Task: estimate the PBE result for the (001) surface plane of cubic V4GaS8 (space group F-43m, #216) (4.9-Å-thick slab).
Answer: magnetization M 0.23 μB per atom

Task: estimate the LDA result for the (11-20) surface plane of rhombohedral Y3In2N5 (space group R-3m, #166) (3.4-Å-thick slab) (remark: doubtful: it includes the strain energy of another functional's geometry).
Answer: surface formation energy 1.72 J/m²